## Ti3MoC3N (R3m), (11-20) surface, 6.0 Å film
DFT (LDA) results
electronic density of states near the Fermi level (within about 0.2 eV): 0.526 states/eV per atom

## (1 1 0)-oriented Zr3PtN surface (Cmcm, No. 63), 12.8 Å thick layer
hybrid DFT (HSE06) results
remark: doubtful: it includes the strain energy of another functional's geometry
specific surface energy: 2.12 J m⁻²

## InSnSb (P63mc, No. 186)
DFT (r2SCAN) results
calculated E_g: 0.00 eV

## CdSn3Te4 (P4/mmm), (110) surface, 12.4 Å film
HISS results
remark: doubtful: it includes the strain energy of another functional's geometry
specific surface energy: 0.14 J m⁻²

## Ca2CdAsBi (Cmc21, No. 36)
DFT (PBEsol) results
polycrystalline shear modulus in the Voigt-Reuss-Hill approximation: 22.87 GPa
VRH-averaged elastic modulus E: 57.64 GPa
ν (Hill average): 0.260
longitudinal sound velocity v_l (polycrystalline): 3.504 km s⁻¹
v_t (polycrystal): 1.996 km s⁻¹

## RbMnO4 (Pnma), (001) surface, 3.8 Å film
DFT (PBEsol) results
IP: 7.34 eV

## (1 1 0)-oriented ZnGeN2 surface (I-42d, No. 122), 6.4 Å thick layer
DFT (r2SCAN) results
calculated E_g: 1.70 eV
measured: bulk ZnGeN2 (Pna21): band gap = 3.3 eV (approximate value)

## (1 1 0)-oriented CsPSSe2 surface (Immm, No. 71), 5.7 Å thick layer
DFT (r2SCAN) results
CBM depth below vacuum: 3.19 eV